When RaGd$_2$Si$_3$O$_{10}$ [P2$_1$/m] is calculated with r2SCAN meta-GGA, the total magnetic moment per atom is 0.00 μB/atom. We ran r2SCAN meta-GGA on orthorhombic Rb(HF)(H₂PO₄) [Pna2₁, No. 33] and found that its second-order elastic constant C$_{11}$ is 48.8 GPa, its second-order elastic constant C$_{12}$ is 26.9 GPa, its second-order elastic constant C$_{13}$ is 13.6 GPa, its second-order elastic constant C$_{22}$ is 41.4 GPa, its second-order elastic constant C$_{23}$ is 18.7 GPa and its second-order elastic constant C$_{33}$ is 33.3 GPa. We ran r2SCAN meta-GGA on MgAg$_2$Ga [P4/mmm] and found that its average QTAIM atomic volume of Mg is 6.0 Å3, its average QTAIM atomic volume of Ag is 23.2 Å3 and its average QTAIM atomic volume of Ga is 17.3 Å3. When Zr$_5$AlPb$_3$ [P6$_3$/mcm] is calculated with r2SCAN meta-GGA, the R(450 nm) is 45 %, the R(550 nm) is 49 %, the R(633 nm) is 52 % and the R(650 nm) is 52 %.